Relaxed structures from a DFT study of interstitial H at the (100) twin boundary in monoclinic HfO2

They can include metastable forms and reference structures, such as a clean host or a free molecule. Learned potentials proposed many of the starting structures, and made any amorphous part.

A periodic cell (HHf96O192, charge +1), relaxed in r2SCAN:
289
Lattice="10.3634 5.2949 0 0 10.5898 0 0 0 30.2967" pbc="T T T"
O 1.344 1.323 0.29
O 1.312 3.971 0.29
O 6.494 3.971 0.291
O 1.344 6.618 0.29
O 6.526 6.618 0.29
O 1.312 9.266 0.291
O 6.494 9.265 0.29
O 6.526 11.913 0.29
Hf 2.836 2.675 1.146
Hf 5 5.322 1.147
Hf 10.182 5.322 1.147
Hf 2.836 7.97 1.147
Hf 8.018 7.969 1.146
Hf 5 10.617 1.145
Hf 10.181 10.617 1.145
Hf 8.018 13.265 1.146
O 3.496 4.395 2.203
O 4.339 7.043 2.203
O 9.519 7.041 2.205
O 3.497 9.691 2.204
O 8.679 9.689 2.203
O 4.339 12.338 2.203
O 9.521 12.337 2.203
O 8.678 14.985 2.204
O 1.758 2.633 2.896
O 0.894 5.282 2.896
O 6.075 5.282 2.898
O 1.76 7.929 2.899
O 6.94 7.929 2.896
O 0.894 10.576 2.899
O 6.076 10.576 2.896
O 6.941 13.223 2.897
Hf 0.247 1.74 3.936
Hf 2.401 4.388 3.933
Hf 7.585 4.389 3.934
Hf 0.248 7.036 3.933
Hf 5.43 7.038 3.934
Hf 2.405 9.684 3.935
Hf 7.585 9.682 3.933
Hf 5.429 12.331 3.933
O 3.957 3.029 4.807
O 3.871 5.679 4.807
O 9.056 5.674 4.814
O 3.958 8.325 4.812
O 9.139 8.322 4.811
O 3.876 10.972 4.81
O 9.056 10.97 4.807
O 9.14 13.617 4.808
O 1.286 3.168 5.332
O 1.361 5.816 5.333
O 6.543 5.817 5.332
O 1.287 8.465 5.335
O 6.47 8.463 5.333
O 1.364 11.11 5.335
O 6.544 11.11 5.33
O 6.467 13.76 5.33
Hf 2.84 1.808 6.186
Hf 4.989 4.459 6.179
Hf 2.835 7.104 6.187
Hf 8.017 7.103 6.191
Hf 10.174 9.748 6.186
Hf 4.995 9.75 6.189
Hf 8.019 12.396 6.18
Hf 10.176 15.045 6.19
O 3.481 3.567 7.234
O 4.343 6.216 7.24
O 9.536 6.215 7.239
O 3.482 8.859 7.242
O 8.667 8.855 7.242
O 4.345 11.503 7.24
O 9.524 11.503 7.238
O 8.659 14.154 7.232
O 1.768 1.796 7.946
O 0.888 4.443 7.945
O 6.05 4.448 7.94
O 1.762 7.089 7.948
O 6.944 7.085 7.949
O 6.072 9.735 7.947
O 6.929 12.388 7.931
O 0.88 9.736 7.958
Hf 7.549 14.138 8.946
Hf 0.256 0.915 8.968
Hf 2.409 3.562 8.972
Hf 0.247 6.19 8.968
Hf 5.419 6.205 8.979
Hf 2.404 8.844 8.972
Hf 7.585 8.841 8.977
Hf 5.429 11.488 8.974
O 3.968 2.205 9.847
O 9.035 4.837 9.825
O 9.112 12.777 9.831
O 3.874 4.846 9.863
O 3.945 7.489 9.877
O 9.144 7.479 9.861
O 3.872 10.141 9.856
O 9.057 10.129 9.86
O 1.299 2.336 10.37
O 1.364 4.983 10.378
O 6.539 4.98 10.371
O 1.26 7.63 10.372
O 6.465 7.626 10.378
O 1.362 10.265 10.396
O 6.542 10.268 10.379
O 6.474 12.918 10.375
Hf 10.088 14.198 11.126
Hf 5.006 3.623 11.235
Hf 8.013 6.267 11.243
Hf 4.994 8.914 11.242
Hf 10.182 8.906 11.242
Hf 8.02 11.54 11.239
Hf 2.851 11.592 11.22
Hf 2.828 6.26 11.251
O 3.509 2.713 12.298
O 9.513 5.321 12.288
O 4.334 5.365 12.308
O 3.461 8.032 12.312
O 8.687 7.993 12.301
H 1.801 9.269 12.307
O 9.518 10.635 12.303
O 4.328 10.653 12.297
O 8.739 13.275 12.309
O 1.057 8.956 12.85
O 1.737 0.949 12.967
O 0.925 3.6 12.976
O 6.125 3.61 12.963
O 1.732 6.27 12.999
O 6.924 6.258 12.978
O 6.094 8.899 12.975
O 6.926 11.551 12.972
Hf 2.422 2.66 14.039
Hf 0.247 5.294 14.042
Hf 5.45 5.293 14.035
Hf 7.591 7.965 14.037
Hf 5.431 10.607 14.034
Hf 7.606 13.246 14.039
Hf 2.493 7.878 14.141
Hf 0.218 10.666 14.055
O 3.922 4.002 14.907
O 3.957 6.645 14.916
O 9.125 6.666 14.892
O 3.932 9.293 14.911
O 9.094 9.305 14.906
O 3.933 11.944 14.898
O 9.129 11.956 14.902
O 9.119 14.604 14.879
O 1.341 1.355 15.433
O 1.325 3.997 15.438
O 6.516 3.999 15.43
O 6.539 6.654 15.438
O 1.318 9.28 15.354
O 6.507 9.305 15.437
O 6.534 11.95 15.43
O 1.363 6.635 15.469
Hf 5.012 2.647 16.308
Hf 2.852 5.277 16.338
Hf 8.023 5.302 16.315
Hf 5.037 7.954 16.335
Hf 10.191 7.962 16.321
Hf 2.846 10.591 16.305
Hf 8.024 10.6 16.312
Hf 10.188 13.242 16.314
O 9.532 6.232 17.347
O 3.492 8.865 17.344
O 4.348 11.514 17.348
O 8.681 14.171 17.344
O 3.504 3.568 17.365
O 4.362 6.225 17.36
O 8.685 8.882 17.361
O 9.532 11.527 17.356
O 0.91 2.696 18.048
O 6.947 5.346 18.044
O 0.909 7.991 18.041
O 1.751 10.628 18.027
O 6.943 10.64 18.046
O 6.09 13.284 18.042
O 1.763 5.336 18.056
O 6.094 7.996 18.059
Hf 0.255 0.944 19.099
Hf 2.413 3.587 19.116
Hf 0.255 6.241 19.105
Hf 5.439 6.237 19.113
Hf 2.414 8.886 19.101
Hf 7.603 8.894 19.112
Hf 5.437 11.534 19.102
Hf 7.595 14.181 19.101
O 3.889 2.304 19.962
O 3.963 4.952 19.962
O 9.144 4.955 19.956
O 3.889 7.6 19.957
O 9.073 7.603 19.959
O 3.961 10.248 19.954
O 9.145 10.252 19.962
O 9.07 12.899 19.956
O 1.376 2.166 20.481
O 1.292 4.815 20.487
O 6.476 4.815 20.479
O 1.376 7.465 20.478
O 6.56 7.465 20.486
O 1.294 10.112 20.473
O 6.473 10.114 20.482
O 6.558 12.76 20.478
Hf 5.003 3.528 21.36
Hf 2.847 6.177 21.36
Hf 8.031 6.178 21.359
Hf 5.003 8.824 21.358
Hf 10.184 8.825 21.362
Hf 2.848 11.47 21.359
Hf 8.028 11.475 21.36
Hf 10.184 14.121 21.357
O 3.487 4.421 22.391
O 4.362 7.069 22.389
O 9.543 7.07 22.391
O 3.487 9.716 22.388
O 8.668 9.717 22.389
O 4.362 12.363 22.391
O 9.544 12.366 22.388
O 8.67 15.012 22.389
O 0.901 3.545 23.098
O 6.083 3.545 23.096
O 1.766 6.194 23.096
O 6.948 6.193 23.095
O 0.901 8.841 23.094
O 6.081 8.841 23.096
O 1.765 11.488 23.095
O 6.948 11.49 23.097
Hf 0.255 1.792 24.144
Hf 2.411 4.439 24.143
Hf 7.592 4.44 24.142
Hf 0.255 7.087 24.142
Hf 5.437 7.087 24.142
Hf 2.41 9.734 24.142
Hf 7.592 9.734 24.143
Hf 5.436 12.382 24.144
O 3.885 3.153 25.003
O 3.961 5.801 25.004
O 9.143 5.801 25.004
O 3.884 8.448 25.003
O 9.066 8.448 25.003
O 3.961 11.096 25.004
O 9.143 11.097 25.003
O 9.066 13.744 25.002
O 1.372 3.016 25.527
O 1.291 5.663 25.525
O 6.473 5.663 25.525
O 1.371 8.311 25.525
O 6.553 8.311 25.526
O 1.292 10.958 25.525
O 6.473 10.958 25.525
O 6.554 13.606 25.526
Hf 2.844 1.73 26.397
Hf 5 4.378 26.396
Hf 2.844 7.025 26.396
Hf 8.026 7.025 26.396
Hf 4.999 9.672 26.395
Hf 10.181 9.673 26.396
Hf 8.026 12.32 26.396
Hf 10.181 14.968 26.396
O 4.351 2.627 27.44
O 3.491 5.274 27.44
O 8.673 5.274 27.44
O 4.351 7.922 27.44
O 9.533 7.922 27.44
O 3.491 10.569 27.44
O 8.673 10.569 27.44
O 9.533 13.217 27.439
O 1.751 1.742 28.131
O 0.908 4.389 28.131
O 6.09 4.389 28.131
O 1.751 7.037 28.131
O 6.933 7.037 28.131
O 0.908 9.684 28.131
O 6.09 9.684 28.131
O 6.933 12.332 28.131
Hf 0.248 2.672 29.184
Hf 2.411 5.32 29.184
Hf 7.592 5.32 29.184
Hf 0.248 7.967 29.184
Hf 5.429 7.967 29.184
Hf 2.411 10.615 29.184
Hf 7.592 10.615 29.183
Hf 5.429 13.262 29.184
O 3.904 3.969 30.046
O 3.935 6.617 30.046
O 9.117 6.617 30.047
O 3.904 9.264 30.046
O 9.085 9.264 30.046
O 3.935 11.912 30.046
O 9.117 11.912 30.046
O 9.085 14.559 30.046

A periodic cell (HHf96O192, charge +1), relaxed in r2SCAN:
289
Lattice="10.3634 5.2949 0 0 10.5898 0 0 0 30.2967" pbc="T T T"
O 5.137 3.917 0.771
O 5.168 6.565 0.77
O 10.35 6.565 0.77
O 5.137 9.212 0.771
O 10.319 9.213 0.771
O 5.168 11.86 0.771
O 10.35 11.86 0.772
O 10.318 14.507 0.77
O 2.545 3.919 1.312
O 2.577 6.566 1.312
O 7.759 6.566 1.311
O 2.545 9.214 1.311
O 7.727 9.214 1.312
O 2.577 11.861 1.312
O 7.759 11.861 1.312
O 7.727 14.509 1.311
Hf 4.07 2.623 2.169
Hf 1.052 5.271 2.169
Hf 6.233 5.27 2.167
Hf 4.069 7.918 2.168
Hf 9.251 7.918 2.168
Hf 1.051 10.565 2.167
Hf 6.233 10.565 2.168
Hf 9.252 13.213 2.168
O 0.39 1.696 3.224
O 4.73 4.344 3.225
O 0.389 6.99 3.227
O 5.572 6.991 3.224
O 4.729 9.638 3.225
O 9.912 9.638 3.225
O 5.572 12.286 3.225
O 9.912 14.932 3.225
O 2.993 2.583 3.92
O 2.127 5.23 3.92
O 7.309 5.23 3.917
O 2.99 7.877 3.918
O 8.174 7.877 3.918
O 2.127 10.525 3.917
O 7.309 10.525 3.919
O 8.173 13.172 3.918
Hf 1.482 1.69 4.955
Hf 3.638 4.338 4.957
Hf 1.481 6.984 4.957
Hf 6.663 6.985 4.954
Hf 3.634 9.632 4.954
Hf 8.819 9.632 4.955
Hf 6.663 12.281 4.956
Hf 8.818 14.926 4.954
O 0.01 2.976 5.83
O 5.191 2.978 5.834
O 5.109 5.625 5.831
O 10.289 5.623 5.829
O 0.008 8.27 5.833
O 5.19 8.272 5.829
O 5.104 10.922 5.829
O 10.289 10.917 5.836
O 2.52 3.118 6.356
O 2.597 5.763 6.357
O 7.777 5.763 6.352
O 2.52 8.411 6.353
O 7.7 8.413 6.351
O 2.594 11.059 6.354
O 7.776 11.06 6.354
O 7.704 13.707 6.354
Hf 1.046 4.403 7.212
Hf 6.228 4.404 7.211
Hf 9.252 7.049 7.202
Hf 4.073 7.051 7.208
Hf 1.043 9.696 7.207
Hf 6.222 9.703 7.2
Hf 4.068 12.347 7.209
Hf 9.251 12.345 7.213
O 0.393 0.861 8.26
O 4.716 3.513 8.264
O 0.405 6.163 8.261
O 5.578 6.156 8.262
O 4.715 8.81 8.255
O 9.892 8.808 8.254
O 5.576 11.459 8.261
O 9.901 14.098 8.264
O 2.995 1.742 8.969
O 2.114 4.389 8.98
O 7.305 4.388 8.968
O 3.001 7.04 8.967
O 8.162 7.041 8.952
O 2.121 9.686 8.966
O 7.283 9.691 8.962
O 8.177 12.328 8.97
Hf 1.48 0.844 9.99
Hf 3.638 3.497 9.994
Hf 6.662 6.142 9.995
Hf 1.49 6.159 9.99
Hf 3.643 8.806 9.993
Hf 8.782 8.791 9.968
Hf 6.652 11.448 10
Hf 8.818 14.084 9.998
O 10.269 10.08 10.847
O 5.105 4.795 10.877
O 0.014 7.427 10.883
O 5.201 7.449 10.868
O 10.345 7.43 10.852
O 5.107 10.089 10.884
O 5.178 12.732 10.898
O 10.29 15.372 10.882
O 2.493 2.284 11.394
O 2.595 4.92 11.419
O 7.774 4.921 11.4
O 2.532 7.58 11.391
O 7.707 7.571 11.397
O 2.596 10.227 11.4
O 7.772 10.224 11.392
O 7.699 12.869 11.399
Hf 0.957 3.555 12.148
Hf 4.085 6.246 12.241
Hf 6.227 3.567 12.264
Hf 9.252 6.193 12.261
Hf 1.051 8.854 12.264
Hf 6.239 8.867 12.257
Hf 4.061 11.504 12.273
Hf 9.246 11.51 12.264
O 4.698 2.683 13.335
H 3.029 3.934 13.327
O 0.38 5.268 13.31
O 5.56 5.305 13.319
O 9.972 7.928 13.33
O 4.742 7.956 13.319
O 0.387 10.583 13.324
O 5.566 10.606 13.33
O 9.921 13.236 13.323
O 2.291 3.61 13.87
O 2.969 6.191 13.988
O 8.158 6.205 13.993
O 2.159 8.843 13.998
O 7.358 8.854 13.985
O 2.964 11.514 14.019
O 8.156 11.502 13.999
O 7.328 14.143 13.996
Hf 1.45 5.319 15.077
Hf 6.664 5.26 15.055
Hf 3.656 7.904 15.06
Hf 8.839 7.899 15.06
Hf 1.48 10.537 15.063
Hf 6.684 10.536 15.056
Hf 8.824 13.208 15.058
Hf 3.726 2.532 15.162
O 5.165 3.946 15.932
O 5.166 6.597 15.919
O 10.362 6.609 15.923
O 5.155 9.244 15.928
O 10.352 9.257 15.9
O 5.19 11.888 15.938
O 10.357 11.909 15.913
O 10.327 14.548 15.928
O 2.551 3.933 16.375
O 7.74 3.958 16.458
O 2.574 6.598 16.454
O 7.767 6.604 16.451
O 2.558 9.241 16.46
O 7.749 9.243 16.451
O 2.597 11.88 16.49
O 7.772 11.897 16.46
Hf 1.057 2.6 17.335
Hf 4.079 5.245 17.327
Hf 9.257 5.253 17.334
Hf 1.061 7.91 17.342
Hf 6.245 7.89 17.329
Hf 9.255 10.545 17.336
Hf 4.085 10.52 17.359
Hf 6.271 13.197 17.357
O 0.401 0.886 18.378
O 4.725 3.519 18.365
O 0.401 6.181 18.369
O 5.581 6.168 18.369
O 4.737 8.812 18.387
O 9.915 8.825 18.366
O 5.595 11.468 18.381
O 9.918 14.125 18.383
O 2.984 5.282 19.048
O 2.143 2.644 19.062
O 8.175 5.293 19.067
O 2.144 7.939 19.069
O 7.324 7.938 19.063
O 2.996 10.579 19.076
O 8.179 10.589 19.066
O 7.327 13.24 19.08
Hf 1.488 0.895 20.126
Hf 3.647 3.539 20.122
Hf 1.488 6.187 20.121
Hf 6.67 6.188 20.123
Hf 3.646 8.831 20.137
Hf 8.828 8.835 20.122
Hf 6.672 11.48 20.134
Hf 8.836 14.137 20.134
O 0.014 4.904 20.977
O 5.194 4.901 20.975
O 5.122 7.547 20.983
O 10.303 7.553 20.978
O 0.014 10.201 20.982
O 5.196 10.196 20.984
O 5.122 12.844 20.978
O 10.306 12.846 20.98
O 2.61 2.118 21.499
O 2.527 4.765 21.494
O 7.707 4.768 21.504
O 2.609 7.41 21.502
O 7.79 7.413 21.5
O 2.525 10.059 21.508
O 7.709 10.058 21.5
O 7.793 12.708 21.507
Hf 1.054 3.48 22.378
Hf 6.236 3.478 22.379
Hf 4.081 6.124 22.38
Hf 9.261 6.129 22.382
Hf 1.054 8.774 22.384
Hf 6.236 8.772 22.382
Hf 4.08 11.42 22.381
Hf 9.264 11.421 22.381
O 0.413 1.725 23.409
O 4.72 4.37 23.409
O 0.413 7.018 23.413
O 5.595 7.017 23.412
O 4.721 9.665 23.412
O 9.903 9.666 23.41
O 5.595 12.313 23.41
O 9.901 14.961 23.411
O 2.134 3.494 24.115
O 2.998 6.141 24.116
O 8.181 6.143 24.118
O 2.134 8.789 24.119
O 7.316 8.789 24.117
O 2.999 11.437 24.117
O 8.181 11.436 24.116
O 7.314 14.085 24.117
Hf 1.488 1.741 25.164
Hf 3.643 4.388 25.164
Hf 1.488 7.035 25.166
Hf 6.669 7.035 25.166
Hf 3.644 9.683 25.165
Hf 8.825 9.683 25.164
Hf 6.67 12.33 25.164
Hf 8.825 14.978 25.164
O 0.012 0.455 26.024
O 5.117 3.102 26.024
O 0.012 5.75 26.025
O 5.194 5.75 26.025
O 5.118 8.397 26.025
O 10.3 8.397 26.024
O 5.194 11.045 26.025
O 10.299 13.692 26.024
O 2.605 2.965 26.546
O 2.525 5.611 26.546
O 7.706 5.611 26.547
O 2.605 8.259 26.548
O 7.787 8.26 26.547
O 2.524 10.907 26.547
O 7.706 10.906 26.546
O 7.786 13.554 26.547
Hf 1.051 4.326 27.417
Hf 6.232 4.326 27.417
Hf 4.077 6.973 27.418
Hf 9.259 6.974 27.417
Hf 1.051 9.621 27.417
Hf 6.233 9.622 27.417
Hf 4.077 12.269 27.417
Hf 9.259 12.269 27.418
O 0.402 2.576 28.461
O 4.724 5.223 28.462
O 9.906 5.223 28.461
O 0.402 7.87 28.461
O 5.584 7.871 28.461
O 4.724 10.518 28.461
O 9.906 10.518 28.462
O 5.584 13.165 28.461
O 2.984 1.691 29.152
O 2.142 4.338 29.152
O 7.323 4.337 29.152
O 2.984 6.985 29.152
O 8.165 6.985 29.152
O 2.142 9.633 29.152
O 7.324 9.633 29.153
O 8.166 12.28 29.152
Hf 1.481 2.621 30.206
Hf 3.644 5.268 30.206
Hf 8.825 5.268 30.205
Hf 1.481 7.916 30.206
Hf 6.662 7.916 30.206
Hf 3.644 10.564 30.205
Hf 8.825 10.563 30.206
Hf 6.662 13.21 30.206

A periodic cell (HHf96O192, charge +1), relaxed in r2SCAN:
289
Lattice="10.3634 5.2949 0 0 10.5898 0 0 0 30.2967" pbc="T T T"
O 5.139 3.917 0.774
O 5.17 6.564 0.773
O 10.352 6.564 0.774
O 5.139 9.212 0.773
O 10.32 9.211 0.773
O 5.17 11.859 0.774
O 10.352 11.858 0.773
O 10.321 14.507 0.773
O 2.548 3.916 1.314
O 2.58 6.564 1.314
O 7.762 6.564 1.314
O 2.548 9.211 1.314
O 7.73 9.211 1.314
O 2.58 11.859 1.315
O 7.762 11.859 1.314
O 7.73 14.506 1.314
Hf 4.074 2.621 2.168
Hf 1.056 5.268 2.168
Hf 6.238 5.268 2.169
Hf 4.074 7.915 2.167
Hf 9.255 7.915 2.168
Hf 1.056 10.563 2.169
Hf 6.238 10.564 2.168
Hf 9.255 13.21 2.167
O 0.395 1.693 3.228
O 4.737 4.339 3.229
O 0.395 6.986 3.227
O 5.576 6.987 3.228
O 4.737 9.634 3.227
O 9.918 9.634 3.228
O 5.575 12.281 3.229
O 9.918 14.929 3.227
O 2.999 2.579 3.922
O 2.134 5.225 3.92
O 7.316 5.226 3.92
O 2.999 7.874 3.92
O 8.18 7.874 3.922
O 2.134 10.521 3.922
O 7.315 10.521 3.92
O 8.18 13.169 3.92
Hf 1.489 1.686 4.956
Hf 3.645 4.332 4.958
Hf 1.49 6.979 4.954
Hf 6.67 6.98 4.956
Hf 3.647 9.628 4.955
Hf 8.826 9.627 4.956
Hf 6.671 12.275 4.956
Hf 8.828 14.922 4.956
O 0.02 2.973 5.835
O 5.201 2.971 5.839
O 5.117 5.617 5.835
O 10.299 5.62 5.834
O 0.02 8.266 5.829
O 5.201 8.267 5.832
O 5.116 10.915 5.839
O 10.298 10.913 5.836
O 2.533 3.111 6.362
O 2.604 5.759 6.355
O 7.788 5.759 6.356
O 2.532 8.406 6.355
O 7.712 8.407 6.358
O 2.606 11.055 6.358
O 7.786 11.054 6.356
O 7.715 13.701 6.357
Hf 1.056 4.399 7.214
Hf 6.244 4.398 7.211
Hf 4.079 7.045 7.205
Hf 9.261 7.049 7.208
Hf 1.061 9.694 7.203
Hf 6.238 9.694 7.213
Hf 4.081 12.339 7.213
Hf 9.265 12.335 7.206
O 0.409 0.861 8.261
O 4.737 3.502 8.27
O 0.412 6.153 8.267
O 5.595 6.159 8.257
O 4.725 8.8 8.258
O 9.91 8.803 8.264
O 5.586 11.448 8.272
O 9.917 14.092 8.252
O 3.012 1.735 8.984
O 2.133 4.38 8.976
O 7.318 4.389 8.973
O 3.008 7.026 8.967
O 8.191 7.037 8.969
O 2.126 9.681 8.968
O 7.308 9.681 8.975
O 8.187 12.325 8.962
Hf 1.479 0.848 9.991
Hf 3.651 3.496 9.991
Hf 1.493 6.138 10.003
Hf 6.668 6.158 9.985
Hf 3.643 8.783 9.986
Hf 8.828 8.793 9.998
Hf 6.672 11.441 10.002
Hf 8.849 14.081 9.977
O 0.024 2.139 10.884
O 5.123 4.79 10.865
O 0.023 7.425 10.878
O 5.206 7.442 10.873
O 5.104 10.078 10.88
O 10.302 10.073 10.885
O 5.211 12.725 10.943
O 10.294 15.375 10.877
O 2.542 2.276 11.422
O 2.623 4.912 11.414
O 7.785 4.923 11.4
O 2.528 7.571 11.392
O 7.712 7.576 11.4
O 2.596 10.211 11.398
O 7.784 10.226 11.398
O 7.735 12.873 11.383
Hf 6.325 3.611 12.201
Hf 4.036 11.45 12.245
Hf 1.04 3.561 12.267
Hf 4.081 6.241 12.257
Hf 9.265 6.215 12.272
Hf 1.045 8.848 12.263
Hf 6.245 8.868 12.26
Hf 9.262 11.5 12.269
H 3.818 3.363 13.009
O 4.58 2.815 13.282
O 0.407 5.304 13.319
O 5.591 5.324 13.293
O 4.723 7.991 13.309
O 9.915 7.953 13.326
O 0.406 10.605 13.311
O 5.588 10.676 13.309
O 9.892 13.261 13.311
O 2.196 3.56 13.998
O 2.986 6.204 13.996
O 8.162 6.179 14.003
O 2.14 8.844 13.997
O 7.318 8.85 14.001
O 2.995 11.505 14.029
O 8.177 11.479 14.007
O 7.26 14.091 13.999
Hf 1.48 5.266 15.065
Hf 6.639 5.262 15.056
Hf 3.644 7.912 15.06
Hf 8.82 7.906 15.068
Hf 1.472 10.545 15.059
Hf 6.661 10.56 15.063
Hf 8.82 13.199 15.06
Hf 3.589 2.589 15.223
O 5.107 3.968 15.924
O 5.164 6.615 15.917
O 10.342 6.611 15.926
O 5.14 9.265 15.923
O 10.314 9.261 15.921
O 5.154 11.922 15.916
O 10.342 11.911 15.916
O 10.313 14.553 15.917
O 7.715 3.961 16.442
O 2.517 3.946 16.487
O 2.572 6.599 16.455
O 7.749 6.607 16.455
O 2.544 9.248 16.455
O 7.727 9.254 16.459
O 2.556 11.89 16.502
O 7.747 11.903 16.456
Hf 4.066 5.27 17.346
Hf 9.24 5.252 17.327
Hf 1.047 7.903 17.332
Hf 6.237 7.906 17.33
Hf 9.241 10.557 17.331
Hf 6.238 13.206 17.342
Hf 1.009 2.609 17.362
Hf 4.071 10.531 17.351
O 0.37 0.89 18.39
O 4.714 3.531 18.372
O 0.39 6.182 18.373
O 5.571 6.184 18.375
O 4.723 8.824 18.38
O 9.889 8.838 18.383
O 5.575 11.478 18.371
O 9.901 14.124 18.372
O 2.119 2.65 19.077
O 2.983 5.299 19.072
O 8.156 5.293 19.062
O 2.129 7.944 19.066
O 7.31 7.945 19.069
O 2.978 10.586 19.072
O 8.161 10.598 19.069
O 7.309 13.244 19.069
Hf 1.475 0.898 20.131
Hf 3.632 3.545 20.127
Hf 1.473 6.195 20.124
Hf 6.66 6.194 20.125
Hf 3.631 8.837 20.131
Hf 8.809 8.846 20.134
Hf 6.657 11.489 20.127
Hf 8.819 14.139 20.125
O 0 4.91 20.982
O 5.184 4.908 20.98
O 5.108 7.554 20.983
O 10.287 7.558 20.985
O 0.001 10.204 20.983
O 5.182 10.203 20.98
O 5.108 12.851 20.981
O 10.292 12.853 20.982
O 2.596 2.121 21.506
O 2.514 4.769 21.504
O 7.698 4.772 21.503
O 2.596 7.416 21.504
O 7.776 7.418 21.505
O 2.514 10.063 21.507
O 7.693 10.067 21.507
O 7.779 12.714 21.501
Hf 1.042 3.484 22.381
Hf 6.226 3.484 22.379
Hf 4.07 6.129 22.379
Hf 9.251 6.132 22.382
Hf 1.042 8.778 22.383
Hf 6.222 8.777 22.383
Hf 4.07 11.426 22.381
Hf 9.252 11.428 22.381
O 0.403 1.727 23.413
O 4.711 4.374 23.411
O 0.402 7.023 23.413
O 5.583 7.022 23.414
O 4.71 9.67 23.413
O 9.892 9.671 23.412
O 5.586 12.317 23.411
O 9.893 14.966 23.413
O 2.124 3.499 24.12
O 2.991 6.145 24.119
O 8.172 6.146 24.12
O 2.124 8.793 24.12
O 7.305 8.793 24.12
O 2.992 11.441 24.12
O 8.173 11.441 24.119
O 7.306 14.089 24.118
Hf 1.481 1.744 25.164
Hf 3.636 4.391 25.164
Hf 1.481 7.038 25.165
Hf 6.662 7.039 25.165
Hf 3.636 9.686 25.166
Hf 8.818 9.686 25.165
Hf 6.662 12.334 25.163
Hf 8.818 14.981 25.165
O 0.007 0.457 26.027
O 5.112 3.105 26.027
O 0.007 5.752 26.026
O 5.189 5.752 26.026
O 5.111 8.4 26.028
O 10.293 8.4 26.027
O 5.189 11.047 26.026
O 10.293 13.695 26.027
O 2.6 2.966 26.549
O 2.52 5.614 26.549
O 7.701 5.614 26.55
O 2.6 8.261 26.549
O 7.781 8.261 26.549
O 7.702 10.909 26.549
O 7.781 13.556 26.548
O 2.52 10.909 26.55
Hf 1.048 4.328 27.418
Hf 6.229 4.328 27.418
Hf 4.074 6.976 27.417
Hf 9.255 6.976 27.417
Hf 1.047 9.623 27.418
Hf 6.23 9.623 27.418
Hf 4.074 12.271 27.417
Hf 9.255 12.27 27.417
O 0.4 2.576 28.463
O 4.723 5.224 28.463
O 9.904 5.224 28.463
O 0.4 7.871 28.463
O 5.582 7.871 28.463
O 4.723 10.519 28.463
O 9.904 10.519 28.463
O 5.582 13.166 28.463
O 2.984 1.691 29.155
O 2.14 4.338 29.155
O 7.322 4.339 29.155
O 2.984 6.986 29.155
O 8.166 6.986 29.155
O 2.14 9.633 29.155
O 7.322 9.633 29.155
O 8.166 12.28 29.155
Hf 1.481 2.62 30.205
Hf 3.644 5.267 30.206
Hf 8.826 5.268 30.206
Hf 1.481 7.915 30.205
Hf 6.663 7.915 30.205
Hf 3.644 10.562 30.206
Hf 8.826 10.562 30.206
Hf 6.663 13.21 30.205
